Simulation summary

Calculations on rhombohedral BF5H3P in R3 with r2SCAN+D4 yield a volumetric mass density of 2.18 g/cc and a ΔE vs. competing phases of -29 meV atom⁻¹.
Calculations on orthorhombic AgBaTe3Y in Cmcm with DFT-PBE yield a volumetric mass density of 6.03 g/cc, a ΔE vs. competing phases of -28 meV atom⁻¹ and a cohesion energy of 3.92 eV per atom.
With DFT-r2SCAN, we obtain for tetragonal AlCuRh in P4mm a volumetric mass density of 8.43 g/cc, a ΔE vs. competing phases of 75 meV atom⁻¹, a cohesion energy of 5.01 eV per atom and a N(EF) of 0.34 per eV per atom.
With r2SCAN+U, we obtain for CuCo3O6 in R32 a volumetric mass density of 6.38 g/cc and a ΔE vs. competing phases of 47 meV atom⁻¹.